Computed values

DFT (r2SCAN) predicts that BiYCa2O6 (space group R-3) has a calculated minimum direct energy gap of 3.21 eV and a calculated SOC-corrected band gap of 2.95 eV.
hybrid DFT (HSE06) predicts that aluminium phosphate (space group C2) has a calculated minimum direct energy gap of 7.47 eV and a calculated SOC-corrected band gap of 7.43 eV. Measurements on AlPO4 (phase not stated) find an optical gap of 8.1 eV.